Calculated properties

a free-standing (111) film of 3 cation layers cut from polar orthorhombic (Pca21) Hf0.5Zr0.5O2, polar axis c, Hf and Zr in alternate planes, with 4 × (O replaced by 2 F) on each face per 45 Å² cell / HSE06 on r²SCAN+rVV10 geometries (remark: not checked against measurements; it may have no barrier to the lower form; only metastable) / vacuum level offset ΔE_vac (positive polar face minus negative polar face): -0.74 eV / ionisation potential shift relative to the clean slab (measured from the bulk valence band maximum, averaged over the two faces): 2.42 eV